## gaseous WCl5(NHMe2), name: pentachloro(dimethylamine)tungsten
G0W0@ωB97X-D3(BJ)//ωB97X-D3(BJ) results
remark: not checked against measurements
negative of the energy of occupied level 25 relative to vacuum, counted from the highest, degenerate levels grouped: 24.7 eV
negative of the energy of occupied level 26 relative to vacuum, counted from the highest, degenerate levels grouped: 25.4 eV
negative of the energy of occupied level 27 relative to vacuum, counted from the highest, degenerate levels grouped: 30.0 eV

## gaseous SiMe2(NiPr2), name: (diisopropylamido)dimethylsilicon
G0W0@ωB97X-D3(BJ)//ωB97X-D3(BJ) results
remark: not checked against measurements
negative of the energy of occupied level 25 relative to vacuum, counted from the highest, degenerate levels grouped: 27.6 eV

## gaseous CoFCl2, name: dichlorofluorocobalt
G0W0@ωB97X-D3(BJ)//ωB97X-D3(BJ) results
remark: not checked against measurements
negative of the energy of occupied level 25 relative to vacuum, counted from the highest, degenerate levels grouped: 35.6 eV
negative of the energy of occupied level 26 relative to vacuum, counted from the highest, degenerate levels grouped: 36.5 eV

## gaseous MoCl5(thf), name: pentachloro(tetrahydrofuran)molybdenum
G0W0@ωB97X-D3(BJ)//ωB97X-D3(BJ) results
remark: not checked against measurements
negative of the energy of occupied level 25 relative to vacuum, counted from the highest, degenerate levels grouped: 16.1 eV
negative of the energy of occupied level 26 relative to vacuum, counted from the highest, degenerate levels grouped: 18.1 eV
negative of the energy of occupied level 27 relative to vacuum, counted from the highest, degenerate levels grouped: 18.2 eV
negative of the energy of occupied level 28 relative to vacuum, counted from the highest, degenerate levels grouped: 20.8 eV
negative of the energy of occupied level 29 relative to vacuum, counted from the highest, degenerate levels grouped: 20.8 eV
negative of the energy of occupied level 30 relative to vacuum, counted from the highest, degenerate levels grouped: 24.2 eV

## gaseous Ru(acac)(cod), name: (acetylacetonato)(1,5-cyclooctadiene)ruthenium
G0W0@ωB97X-D3(BJ)//ωB97X-D3(BJ) results
remark: not checked against measurements
negative of the energy of occupied level 25 relative to vacuum, counted from the highest, degenerate levels grouped: 14.2 eV
negative of the energy of occupied level 26 relative to vacuum, counted from the highest, degenerate levels grouped: 14.6 eV
negative of the energy of occupied level 27 relative to vacuum, counted from the highest, degenerate levels grouped: 15.0 eV
negative of the energy of occupied level 28 relative to vacuum, counted from the highest, degenerate levels grouped: 15.3 eV
negative of the energy of occupied level 29 relative to vacuum, counted from the highest, degenerate levels grouped: 15.9 eV
negative of the energy of occupied level 30 relative to vacuum, counted from the highest, degenerate levels grouped: 16.3 eV

## gaseous GeCl2(NEt2), name: dichloro(diethylamido)germanium
G0W0@ωB97X-D3(BJ)//ωB97X-D3(BJ) results
remark: not checked against measurements
negative of the energy of occupied level 25 relative to vacuum, counted from the highest, degenerate levels grouped: 24.7 eV
negative of the energy of occupied level 26 relative to vacuum, counted from the highest, degenerate levels grouped: 25.0 eV
negative of the energy of occupied level 27 relative to vacuum, counted from the highest, degenerate levels grouped: 28.3 eV

## gaseous Ru(CO)4(py), name: tetracarbonyl(pyridine)ruthenium
G0W0@ωB97X-D3(BJ)//ωB97X-D3(BJ) results
remark: not checked against measurements
negative of the energy of occupied level 25 relative to vacuum, counted from the highest, degenerate levels grouped: 34.0 eV

## gaseous Rh(thd)(CO), name: carbonyl(2,2,6,6-tetramethyl-3,5-heptanedionato)rhodium
G0W0@ωB97X-D3(BJ)//ωB97X-D3(BJ) results
remark: not checked against measurements
negative of the energy of occupied level 25 relative to vacuum, counted from the highest, degenerate levels grouped: 17.7 eV
negative of the energy of occupied level 26 relative to vacuum, counted from the highest, degenerate levels grouped: 18.6 eV
negative of the energy of occupied level 27 relative to vacuum, counted from the highest, degenerate levels grouped: 19.5 eV
negative of the energy of occupied level 28 relative to vacuum, counted from the highest, degenerate levels grouped: 20.9 eV
negative of the energy of occupied level 29 relative to vacuum, counted from the highest, degenerate levels grouped: 22.4 eV
negative of the energy of occupied level 30 relative to vacuum, counted from the highest, degenerate levels grouped: 23.7 eV